{"compound": "δ-AuSn", "system": "[0001] axis strained by +1%, remaining dimensions unchanged", "method": "HSE12", "remark": "without LO-TO splitting", "ω_max(Γ) [cm⁻¹]": 147}
{"compound": "cubic CuAlGe", "space_group": "#216", "method": "DFT-PBEsol", "elastic stiffness constant C44 [GPa]": 16.85, "VRH Poisson's ratio": 0.441, "aggregate compressional wave velocity VP [km/s]": 4.429, "speed of sound (shear waves, polycrystal) [km/s]": 1.444, "Debye temperature from elastic constants [K]": 192.1}
{"compound": "trigonal Nb₃Ru₂Mo₄", "space_group": "#164", "method": "DFT-PBEsol", "bulk modulus [GPa]": 255}
{"compound": "orthorhombic Al₂PAs", "space_group": "#26", "system": "6 GPa", "method": "DD-RSH-CAM", "calculated smallest valence-to-conduction band gap at the same k-point [eV]": 2.512}